anatase TiO2 (I41/amd), Mn on Ti's site, charge -1, spin 2, about D2d symmetry, nucleus: Ti with 6 O at 1.92 to 2.02 Å, 3.02 Å from the atom with the most spin, mean of 4 alike by HSE06 (remark: hardly checked against measurements for such a metal) -> ⁴⁷Ti hyperfine matrix eigenvalue with the smallest absolute value -0.48 MHz, intermediate-magnitude principal value of the ⁴⁷Ti hyperfine tensor -0.58 MHz, principal titanium-47 hyperfine parameter of greatest magnitude -1.13 MHz, core-polarization contribution to the ⁴⁷Ti isotropic hyperfine coupling 0.13 MHz